Calculated properties

According to ωB97M-V/C-PCM//B3LYP-D4, the Hf-O bond-breaking reaction in wet etching of Hf silicate by aqueous HCl (cluster model Hf(OSiH₃)₂(OH)-OSiH₃) (3 further explicit waters, etchant at 1 mol/L, its parts already together, a path on which the metal first binds the new group) (remark: this method missed its lab check; the change with temperature is unreliable; the metal has fewer neighbors than in many solids, so may react far more easily than its film; the metal may hold too few waters; ωB97M-V's barriers on metals are below measured ones; forms with a further bridge, which can be much lower, were left out) has a lg(k/s⁻¹) per bond from Eyring theory at 80 °C and c(preassociated etchant) = 1 mol/L of 3.7.

According to r2SCAN+rVV10, a gain peak (mostly the C-H stretch of CH3 bonded to N) in the infrared difference spectrum (after less before, reacting groups only, field normal to the surface, 20 cm-1 line width) of the step SiMe3(NMe2) → SiMe3* + NMe2* on clean Cu(111) (0.9 nm² cell) (remark: not checked against measurements; the product may have lower forms) has an integrated absorption intensity A gained per cell, as for one IR line of equal height of 59 km/mol.

At the DFT-r2SCAN level, an O atom (neighbours Ga at 1.83 Å (which has 4 O), Zn at 1.89 Å (4 O), In at 2.08 Å (3 O); 3.51 Å from the defect) at an O vacancy holding one H (charge 0; as H on metal; the missing O was bonded to 4 Zn; nearest metals Zn at 1.8 Å, Zn at 2.2 Å, Zn at 2.8 Å, Zn at 2.9 Å and In at 3.4 Å) in a-In–Ga–Zn–O with cation ratio In:Ga:Zn = 1:3:6 (remark: not checked against measurements; a learned potential made the glass; it may ionize in a larger cell; this form is never the stable one in HSE06) shows a ¹⁷O Fermi contact term of -97.0 MHz, a principal ¹⁷O hyperfine coupling constant of smallest magnitude of -86.0 MHz, an oxygen-17 principal hyperfine parameter A of intermediate magnitude of -86.0 MHz and a largest-magnitude ¹⁷O A-tensor principal component of -120 MHz.

According to rev-vdW-DF2, the elementary step BH₂OC(CF₃)(CHC(CF₃)(O))* → BHOC(CF₃)(CHC(CF₃)(O))* + H* over the Ir(100) slab has a dTS(B-H), breaking bond of 1.63 angstrom, a magnitude of the TS imaginary frequency with the slab atoms held fixed of 355 cm⁻¹ and a net Bader charge of the adsorbate at the transition state of -0.93 e.

At the rev-vdW-DF2 with spin-orbit coupling level, a bilayer of HfSSe (Se-Hf-S from the bottom) on HfS2 in AbC BcA stacking (sites lettered from the bottom, anions in capitals, strained to a common lattice) (remark: not checked against measurements) shows a vacuum-aligned VBM at Γ (upper-side vacuum) of -5.692 eV, a share of the VBM partial charge density in layer 1 from the bottom of 0.00 %, a share of the VBM partial charge density in layer 2 from the bottom of 100 %, a M-point conduction-band minimum (CBM) measured from the upper-surface vacuum level of -5.354 eV, a CBM weight on layer 1 from the bottom of 68 % and a CBM weight on layer 2 from the bottom of 32 %.

According to HSE06 on r2SCAN geometries, a Zn atom (bonded to 4 O; 2.71 Å from the defect) at interstitial H (charge -1; as H on metal; nearest metals Zn at 1.6 Å, Ga at 2.6 Å, Zn at 2.7 Å, Zn at 3.0 Å and Ga at 3.0 Å) in a-Ga-Zn-O (cation ratio Ga:Zn = 1:5) (remark: such values missed their lab check; a learned potential made the glass; usually not the lowest form at this charge; includes a lasting rearrangement of the glass) has a ⁶⁷Zn C_Q of 19.9 MHz.

According to DFT-PBEsol, aluminum nitride (space group F4̄3m, cubic) (in tension along [110], other stresses relaxed) (remark: not checked against measurements) has an engineering strain at the peak of the tensile stress–strain curve of 17.5 %.

According to TASK, a single O vacancy near where noncrystalline Al₂O₃ meets the (112̄0) face of ZnO (5.5 Å into the ZnO from interface 1, at a site bonded to 4 Zn) (remark: one site in one model; the same calculation in HSE06 missed its lab check) has an effective Hubbard correlation energy U of the defect at charge +1 of -0.72 eV.

At the PBEsol on HSE06 geometries level, a nearest-neighbor Mn(Ga)–Ge(Ga) pair in gallium nitride (charge 0, spin 5/2, about C1 symmetry, nucleus: Ge with 4 N at 1.83 to 1.89 Å, part of the defect, 3.21 Å from the atom with the most spin) shows a nuclear quadrupole coupling constant CQ of ⁷³Ge of 15.3 MHz and a spin density integrated over the atom's Voronoi cell of 0.016 electrons.

According to DFT-HSE06, an O vacancy with added 2 Cl near the interface of SiO2 on Si(001) (model 2) (0.8 Å into the Si from interface 1) (remark: one site in one model; a metastable level; the passivant doesn't stay bonded at the defect; this method missed its lab check) has a trap energy ET − EV for the -1/-2 transition, referenced to the Si valence band of 0.89 eV.

According to r2SCAN ΔSCF on r2SCAN+rVV10 geometries, an N atom (in C8H25N4Sn; bonded to H, 2 C and Sn; donating an H bond to O) of reacted Sn(NMe2)4 (turned into C8H25N4Sn (with H from the slab, on Hf and O)) on hydroxylated (001) face of monoclinic-phase HfO₂ bearing 7.6 bridging OH groups per square nanometer (coverage 0.95 per nm²) (remark: not checked against measurements; other products may be lower) has a XPS chemical shift of N 1s relative to nitrogen bonded to 2 C and Sn in gaseous tetrakis(dimethylamino)tin of 1.53 eV, a N 1s XPS binding energy shift due to initial-state effects, relative to N attached to 2 C and Sn in tetrakis(dimethylamino)tin (TDMASn) vapor of 2.33 eV and a ΔBE_FS(N 1s) vs. N bonded to 2 C and Sn in gas-phase Sn(N(CH3)2)4 of -0.80 eV.

At the HSE06 on r2SCAN geometries level, an O atom (bonded to 2 In, 1 Ga and 1 Zn; 2.91 Å from the defect) at an O vacancy holding one H (charge +1; as H on metal; the missing O was bonded to 2 In and 1 Ga; nearest metals Ga at 1.7 Å, In at 2.4 Å, In at 2.6 Å, In at 3.3 Å and In at 3.6 Å) in amorphous In-Ga-Zn oxide (In:Ga:Zn = 4:1:1) (remark: such values missed their lab check; a learned potential made the glass) shows a ¹⁷O quadrupolar coupling constant C_Q of -3.52 MHz.

At the DFT-r2SCAN level, an In atom (bonded to 6 O; 3.96 Å from the defect) at interstitial H (charge -1; as H on metal; nearest metals Ga at 1.7 Å, In at 2.0 Å, Ga at 2.6 Å, In at 3.6 Å and Ga at 3.7 Å) in a-In-Ga-O (cation ratio In:Ga = 3:1) (remark: not checked against measurements; a learned potential made the glass; usually not the lowest form at this charge; without the cell's charged background, about 0.2 eV higher per unit of positive charge; with the core hole its sign may differ) shows an In 1s BE shift (initial state only) vs. mean In BE of the defect-free film of -0.41 eV and an initial-state ΔBE(In 1s) vs. the same atom without the defect of 0.01 eV.

At the HISS level, the C(O) defect in monoclinic zirconia (space group P2₁/c, monoclinic) (on the O site with 4 Zr neighbours at a mean 2.21 Å, net spin 1 μB at charge -1 and 0 μB at charge -2) (remark: one charge is never the lowest (negative U); such values missed their lab check) shows a free-to-bound emission linewidth at 0 K (electron capture in charge state -1) of 0.54 eV.

At the DD-r2SCAN level, the Wᵢ defect in α-alumina (space group R3̄c, rhombohedral) (net spin 0 μB at charge +4 and 1 μB at charge +3) (remark: the same atoms are lower as another defect; a lower electronic state was found; one charge is never the lowest (negative U); the spin is unsure; it has rearranged away from the named sites; such barriers missed their lab check, and real ones can be far lower) shows a classical activation energy for hole capture at charge +3, from the CC diagram of 1.50 eV and an activation barrier for capture of a hole at charge +3, Marcus model of 1.40 eV.

At the r2SCAN-D4/SMD//B3LYP-D4 level, the aqueous cleavage of the Sn-O bond of SnF3-OSn(OH)3 (a cluster model of SnO2) by F⁻ (3 further explicit waters, etchant at 1 mol/L, a path on which the metal first binds the new group) (remark: this method missed its lab check; includes the metal's uptake of water; the metal may hold too few waters; forms with a further bridge, which can be much lower, were left out) shows a G_rel of the reactant complex (RC) at 25 °C, with the infinitely separated reactants set to zero of -173.8 kJ mol⁻¹, a ΔG at 25 °C from the separated reactants to the first transition state (Sn–F bond formation with hydrogen transfer) of -133.1 kJ mol⁻¹, a Gibbs free energy of the intermediate (bond intact, new non-water ligand on the metal) relative to the separated reactants at 25 °C of -215.9 kJ mol⁻¹ and a relative Gibbs energy of the post-reaction complex (25 °C, separated reactants as zero) of -179.2 kJ mol⁻¹.

At the DD-r2SCAN level, a nearest-neighbor Se(Si)–Pt(Si) pair in silicon (in its lowest form at each charge) shows a lowest eigenvalue of the elastic dipole tensor in charge state +1, with the Fermi level at the VBM (positive for lattice expansion) of -6.7 eV, a middle eigenvalue of the elastic dipole tensor, charge state +1, EF at the valence band maximum (positive for lattice expansion) of 1.2 eV and a largest elastic dipole eigenvalue at charge +1, Fermi energy at the valence-band maximum (positive if the lattice expands) of 10.3 eV.

According to DFT-r2SCAN, gallium substituting for hafnium near the interface of amorphous HfO₂ on amorphous InGaZn₄O₇ (6.0 Å into the amorphous HfO2 from interface 2, at a site bonded to 6 O, Fermi level at the VBM of amorphous InGaZn4O7, against α-Ga and hcp Hf) (remark: one site in one model; a charge may be bound only by the small cell; not checked against measurements) has a ΔEf, charge state 0 of 7.06 eV.

According to optB88-vdW//rev-vdW-DF2, the reaction SiBr2* → SiBr* + Br* on Si-terminated NbSi2(10-12) precovered with 15.6 Si per nm² (1.53 nm² cell) (remark: the same calculation in rev-vdW-DF2 missed its lab check on clean surfaces' barriers; the surface itself rearranges; the layer rearranges into a lower form than its reference; an adsorbed state may be short-lived; the layer has a lower arrangement that the search missed; the layer is metastable) has an activation barrier for the back reaction starting from separately adsorbed products of 0.12 eV.

According to ωB97M-V/SMD//B3LYP-D4 with 12 explicit outer waters, [Hg(C₃H₄N₂)₂(H₂O)₂]2+ in water (seesaw, singlet, ligand bound by 2 ring N, protonated at ring N ×2; ligand, in any protonation state: pyrazole) has a sum of IAO charges on the outer-shell water molecules of 0.33 e.

At the LAK with a full core hole on r2SCAN geometries level, an O atom (neighbours Zn at 1.97 Å (which has 5 O), Zn at 2.02 Å (4 O), Zn at 2.05 Å (4 O), Zn at 2.15 Å (5 O)) in a-In-Zn-O (cation ratio In:Zn = 1:5) (defect-free, quenched sample 3, 1 eV broadening, energy scale calibrated to ZnO's measured peak) (remark: not checked against measurements; a learned potential made the glass) shows a maximum cross-section σ_max of the 1st of 3 O K-edge absorption peaks of 1.00 Mb, an O K-edge absorption cross section at the 2nd of 3 peaks of 0.58 Mb and an O K-edge XANES peak cross-section (peak 3 of 3) of 0.54 Mb.

At the r2SCAN+rVV10 level, a polar o-phase (Pca21) Hf₀.₅Zr₀.₅O₂ (001) film with 3 layers of metal ions and vacuum on both sides (polar axis c, Hf and Zr in alternate planes, 1×2 cell, with 1 × (O²⁻ added on the positive face and O²⁻ taken off on the negative face) per 53 Å² cell) (remark: not checked against measurements; it may have no barrier to the lower form; only metastable; the k-mesh can miss a band edge) shows an ionization energy I at the face with positive polarization charge of 7.88 eV, an ionisation energy at the polarisation's negative face of 7.12 eV, an EA of the positively polarized surface of 4.54 eV, an electron affinity (EA) on the face with negative polarisation charge of 3.78 eV and a theoretical VBM–CBM gap (counting any surface states) of 3.34 eV.

At the r2SCAN with HSE06 band edges + a polaron self-interaction correction level, the Na(Zn) defect in ordered Mg₀.₅Zn₀.₅O (space group Pmc2₁, orthorhombic) (an ordered alloy) (remark: such peaks were too low in GaN; this method missed its lab check on levels) shows a luminescence band maximum for radiative capture of an electron by the defect with charge 0 of 1.88 eV.

At the DFT-HSE06 level, Cl on O's site in amorphous In-Ga-Zn oxide (In:Ga:Zn = 5:1:3) (at an O site originally bonded to Ga at 1.79 Å, Zn at 1.88 Å, In at 2.10 Å) (remark: a learned potential made the glass; not checked against measurements; one site in one model) shows a Fermi level, counted upwards from the conduction band minimum, at which the ion takes two electrons and parts into a neutral O vacancy and a distant ion (charge +1) of 0.08 eV.